First-principles data

La2Ni3P in Fmmm | r²SCAN | electronic density of states at the Fermi level N(EF): 0.59 per eV per atom